## EuF<sub>6</sub>NaSn [#143]
r2SCAN+rVV10 results
quadrupole splitting of ¹¹⁹Sn: 0.57 mm/s

## Br<sub>4</sub>Gd<sub>2</sub>S<sub>2</sub>Sn [#164]
r2SCAN+rVV10 results
quadrupole splitting of ¹¹⁹Sn: 0.27 mm/s

## HO<sub>3</sub>PSn [#9]
r2SCAN+rVV10 results
quadrupole splitting of ¹¹⁹Sn: 2.05 mm/s